PBE run on LaCoIn2 [Cmcm] finished: average volume per atom = 23.5 A^3/atom